Computed values

NaLuO2 (space group #194), pressure: 4 GPa; DFT-r2SCAN (remark: without LO-TO splitting); highest optical phonon frequency at Γ 537 cm⁻¹
Ca6HfO8 (space group #225); DFT-r2SCAN (remark: without LO-TO splitting); highest optical phonon frequency at Γ 618 cm⁻¹
HfNb2TaC4 (space group #10); PET-OMat-S (machine-learned potential) (remark: without LO-TO splitting); highest optical phonon frequency at Γ 682 cm⁻¹
P4Se4Br3Cl (space group Cm); r²SCAN+D3(BJ) (remark: without LO-TO splitting); highest optical phonon frequency at Γ 452 cm⁻¹
YScSe2 (space group #123); DFT-PBEsol (remark: without LO-TO splitting); highest optical phonon frequency at Γ 239 cm⁻¹
GaAl4P5 (space group #82), under biaxial strain of +0.5% in the (110) plane; DFT-r2SCAN (remark: without LO-TO splitting); highest optical phonon frequency at Γ 439 cm⁻¹
Mg2Ta2Ti (space group #139); MACE-MPA-0 (machine-learned potential) (remark: without LO-TO splitting); highest optical phonon frequency at Γ 182 cm⁻¹
CsKOsO4 (space group #82); HISS+SOC (remark: without LO-TO splitting); highest optical phonon frequency at Γ 955 cm⁻¹